1. clean (111) surface of iridium, surface Ir atom (bonded to 9 Ir, and to C and Al of the adsorbate; 0.2 Å above the adsorbate-free surface's top heavy atom) beside intact adsorbed AlMe2Cl, adsorbate coverage of 0.98 per nm²: r2SCAN+rVV10 (remark: partly dissociated, with a bond stretched by over 18%) Ir-Ir bond length (min) 2.70 angstrom, longest Ir–Ir bond length 2.84 angstrom, Ir–C(ads) bond length 2.17 angstrom, Ir–Al(ads) bond length 2.56 angstrom